Calculated properties

Formula & Space group & Theory & E_form [eV per atom] \\
\hline
Rb2CdI2Cl2 & I4/mmm & r2SCAN+rVV10 & -1.65 \\
TiNb₂ & #139 & r²SCAN & 0.06 \\
Sc₅GaS₄ & #87 & r²SCAN & -1.83 \\
Mn₆FeCo₅ & #71 & r²SCAN & -0.09 \\
Sr₂InSi₂ & #127 & r²SCAN & -0.44 \\
SrNiRhSb2 & P4/nmm & r²SCAN & -0.69 \\
K₂PbMnI₆ & #148 & r2SCAN+U+rVV10 & -1.10 \\
SnBiAs₂ & #166 & r2SCAN+rVV10 & -0.03 \\
Co₂NiPd & #129 & r²SCAN & 0.04 \\
ZrTiNb₃ & #63 & r²SCAN & 0.11 \\
Pd₈Zn₂In & #71 & r²SCAN & -0.38 \\
Mg₂Be₃(PO₄)₃(OH)·6H₂O & #173 & r²SCAN & -1.96 \\